Computed values

r2SCAN+rVV10 run on shorted metal-insulator-metal capacitor with NiSi2(110) electrodes and a wurtzite AlN(0001) dielectric, 8 cation planes thick, fluorite-type NiSi2 strained to fit the film, abrupt single-domain model, at the interface that the polarization points away from (remark: not checked against measurements; an electrode reconstructed) finished: areal density of Al(film)–Ni(electrode) contacts = 3.6 per nm², shortest Al(film)–Ni(electrode) distance = 2.67 Å, average length of interfacial contacts between Al atoms of the film and Ni atoms of the electrode = 2.83 Å, areal density of Al(film)–Si(electrode) contacts = 7.2 per nm², shortest Al(film)–Si(electrode) distance = 2.72 Å, average length of interfacial contacts between Al atoms of the film and Si atoms of the electrode = 2.74 Å